First-principles data

Pt8B7 in Cm by PBE -> net magnetization 0.00 μ_B/atom